With transition-state theory on r2SCAN+rVV10, we obtain for the reaction [C8H17S]* + MoCl5 → Cl* + [C8H17S]MoCl4 at a full inhibitor layer of 1-octanethiol (bound by OctSH → C8H17S* + ½ H2; 6.1 per nm²) on bare W(110) (1.48 nm² cell, gas at 10 Pa) (remark: not checked against measurements; a higher saddle may lie on the way; from a constrained structure, not a true saddle; other bonds change too; the adsorbed precursor is ionized, so this holds only at about one per cell; the separated products may be too high; the top may be a constrained point on the way into the layer; with estimated vibrations) a log10 of the site-normalised net rate (s⁻¹) at 250 °C, parallel reactions not considered of -16.8, a log10 of the site-normalised net rate (s⁻¹) at 400 °C, parallel reactions not considered of -13.5 and a log10 of the site-normalised net rate (s⁻¹) at 550 °C, parallel reactions not considered of -11.3.
Calculations on the reaction O-H* + Hf(NMe2)4 → O-Hf(NMe2)3* + HNMe2 (Hf(NMe2)4 = tetrakis(dimethylamido)hafnium) at a full inhibitor layer of isopropanol (bound by iPrOH + OH* → C3H7O* + H2O; 5.0 per nm²), less one molecule per cell, on amorphous HfO2 with 6.7 OH per nm² (1.19 nm² cell, gas at 10 Pa) with transition-state theory on ωB97M-V//r2SCAN+rVV10 (remark: not checked against measurements; one patch of a glass that a learned potential made; with estimated vibrations) yield a log10 of the site-normalised net rate (s⁻¹) at 150 °C, parallel reactions not considered of -24.8, a log10 of the site-normalised net rate (s⁻¹) at 250 °C, parallel reactions not considered of -21.1 and a log10 of the site-normalised net rate (s⁻¹) at 350 °C, parallel reactions not considered of -18.6.
Calculations on the reaction 2 CH3SO3* → C2H6SO3* + SO3* at a full inhibitor layer of methanesulfonic acid (bound by MeSO3H → CH3SO3* + ½ H2; 5.4 per nm²) on bare Cu(111) (1.48 nm² cell) with transition-state theory on optB88-vdW//r2SCAN+rVV10 (remark: r2SCAN+rVV10 missed its lab check on layers' densities and losses; faster ways of decomposing weren't searched; other bonds change too; the product can fall back, so it assumes a further step that takes 1 s; the products may lie far above their lowest places; with estimated vibrations) yield a log10 of the site-normalised net rate (s⁻¹) at 150 °C, parallel reactions not considered of -9.4, a log10 of the site-normalised net rate (s⁻¹) at 250 °C, parallel reactions not considered of -7.6, a log10 of the site-normalised net rate (s⁻¹) at 350 °C, parallel reactions not considered of -6.4 and a log10 of the site-normalised net rate (s⁻¹) at 450 °C, parallel reactions not considered of -5.5.
Calculations on the reaction RuCpEt(CO)2 → Ru(C5H5)Et(CO)* + CO (RuCpEt(CO)2 = dicarbonyl(cyclopentadienyl)(ethyl)ruthenium) at a full inhibitor layer of bis(dimethylamino)dimethylsilane (bound by SiMe2(NMe2)2 + H* → SiC4H12N* + C2H7N; 2.1 per nm²), less one molecule per cell, on amorphous SiO₂ with 4.1×10¹⁴ OH/cm² (1.45 nm² supercell, gas pressure 10 Pa) with transition-state theory on HSE06-D3(BJ)//r2SCAN+rVV10 (remark: not checked against measurements; a product has no bond to the surface, and might desorb; from a constrained structure, not a true saddle; one patch of a glass that a learned potential made; the reference layer relaxed to a lower form; the slab has a lower form; with estimated vibrations) yield a log10 of the site-normalised net rate (s⁻¹) at 150 °C, parallel reactions not considered of -22.8, a log10 of the site-normalised net rate (s⁻¹) at 250 °C, parallel reactions not considered of -18.6 and a log10 of the site-normalised net rate (s⁻¹) at 350 °C, parallel reactions not considered of -15.8.
Calculations on the reaction MoO2(acac)2 → MoO2(acac)* + acac* (MoO2(acac)2 = bis(acetylacetonato)dioxomolybdenum) on bare (100) face of TiN (1.78 nm² supercell, gas pressure 10 Pa) with transition-state theory on optB88-vdW//r2SCAN+rVV10 (remark: r2SCAN+rVV10 missed its lab check on sticking probabilities; a higher saddle may lie on the way; crowded by its periodic images; the adsorbed molecule has a nearly broken bond; the product can fall back, so it assumes a further step that takes 1 s; the saddle may be that of another motion) yield a log10 of the site-normalised net rate (s⁻¹) at 150 °C, parallel reactions not considered of -5.5, a log10 of the site-normalised net rate (s⁻¹) at 250 °C, parallel reactions not considered of -4.4, a log10 of the site-normalised net rate (s⁻¹) at 350 °C, parallel reactions not considered of -3.6 and a log10 of the site-normalised net rate (s⁻¹) at 450 °C, parallel reactions not considered of -3.0.
Calculations on the reaction Ru(tmm)(CO)3 → C7H5O3Ru* + H* (by C-H scission; Ru(tmm)(CO)3 = tricarbonyl(trimethylenemethane)ruthenium) at a full inhibitor layer of acetone (bound by acetone → C3H5O* + ½ H2; 4.4 per nm²) on Ru(0001) (clean surface) (1.57 nm² supercell, gas pressure 10 Pa) with transition-state theory on optB88-vdW//r2SCAN+rVV10 (remark: not checked against measurements; an unconfirmed saddle; assumes that the H is carried off; no path to this product was searched; the inhibitors move aside, over an unknown barrier; with estimated vibrations) yield a log10 of the site-normalised net rate (s⁻¹) at 150 °C, parallel reactions not considered of -8.3, a log10 of the site-normalised net rate (s⁻¹) at 250 °C, parallel reactions not considered of -6.9 and a log10 of the site-normalised net rate (s⁻¹) at 350 °C, parallel reactions not considered of -6.0.